F on O's site in amorphous InGaZnO4 of low density (4.75 g/cm³) (at an O site originally bonded to Ga at 1.83 Å, In at 2.10 Å, In at 2.21 Å) was studied in HISS (remark: a learned potential made the glass; not checked against measurements; one site in one model; includes a lasting rearrangement of the glass), where its transition level below conduction band (+1/-1) equals -0.09 eV.